compound & space group & functional & result \\
\hline
MoSrF₅ & C2/c & r2SCAN+U & bulk modulus B_0 67 GPa \\
CdGeN₂ & I4̄2d & DFT-r2SCAN & N-site V_zz 3.34 ×10²¹ V/m²; (V_xx − V_yy)/V_zz at the N site 0.98; N NQCC (absolute value) 1.65 MHz; highest pure quadrupole resonance frequency of nitrogen 1.65 MHz \\